Formula	Space group	Case	Method	Remark	γ_surf [J m⁻²]
(110)-oriented Ga3FeMg2 surface	Cmcm	d_slab = 9.0 Å	PET-OMat-S (machine-learned potential)	-	0.73
RuRh3	I4/mmm	(100) surface, 9.4 Å film	HSE06	doubtful: it includes the strain energy of another functional's geometry	2.90
(110)-oriented PtSr2H6 surface	Cmce	d_slab = 5.1 Å	optB88-vdW	doubtful: it includes the strain energy of another functional's geometry	0.79
(010)-oriented Pd3Mg2As2 surface	C2/m	d_slab = 9.2 Å	MACE-MPA-0 (machine-learned potential)	-	0.97
(100)-oriented Ga2In2S5Se surface	C2	d_slab = 9.3 Å	LDA	doubtful: it includes the strain energy of another functional's geometry	0.23
(100)-oriented ZrYGe surface	I4/mmm	d_slab = 8.2 Å	r²SCAN+SOC	-	1.53
(10-11)-oriented Rh6Ta7 surface	R-3m	d_slab = 13.3 Å	r²SCAN+D3(BJ)-ATM+SOC	doubtful: it includes the strain energy of another functional's geometry	3.08
(110)-oriented WTi surface	Cmme	d_slab = 3.9 Å	r²SCAN	-	2.85
(101)-oriented Co2RhHf3 surface	P4/mmm	d_slab = 11.9 Å	PBEsol	-	2.37
(010)-oriented NiNbZrP surface	P21/m	d_slab = 8.9 Å	LDA	doubtful: it includes the strain energy of another functional's geometry	2.62
(100)-oriented CaBaGe surface	Pnma	d_slab = 12.7 Å	PET-MAD-S 1.6 (machine-learned potential)	-	0.86
(110)-oriented CrMoTa4 surface	P4/mmm	d_slab = 4.5 Å	PET-OMat-S (machine-learned potential)	-	2.38
(100)-oriented ZnMgO2 surface	P4/nmm	d_slab = 9.0 Å	HISS	doubtful: it includes the strain energy of another functional's geometry	2.08
(100)-oriented LiFrPo surface	P4/nmm	d_slab = 15.4 Å	HSE06	-	0.22
Ir8Pt	I4/mmm	(100) surface, 4.1 Å film	r²SCAN	-	3.09
(110)-oriented InZn2Mg3 surface	P4/mmm	d_slab = 6.9 Å	LDA (VWN)	doubtful: it includes the strain energy of another functional's geometry	0.83